Computed values

crystal & system & theory & remark & C_Q(¹⁷O) [MHz] & EFG asymmetry parameter η \\
\hline
a-InGaZnO$_{4}$ obtained at a quenching rate of 270 K ps⁻¹ & O atom (bonded to 2 In, 1 Ga and 1 Zn; 3.20 Å from the defect) at interstitial H (charge -1; as a hydroxyl; nearest metals Zn at 2.5 Å, In at 2.7 Å, Ga at 2.9 Å, In at 3.0 Å and In at 3.0 Å) & r²SCAN & such values missed their lab check; a learned potential made the glass; it may ionize in a larger cell; metals trap two of the electrons, and in HSE06 such forms are almost never as stable as charge +1 & -1.80 & 0.57 \\